monoclinic hafnia, Ir at the Hf position (Ir_Hf), spin-polarized, total moment 1 μB at charge state 0 and 0 μB at charge state -1
functional: DD-r2SCAN
remark: the host also self-traps holes; from an extrapolated curve; such barriers missed their lab check, and real ones can be far lower
classical capture barrier from the configuration-coordinate curves (hole capture at charge -1): 1.45 eV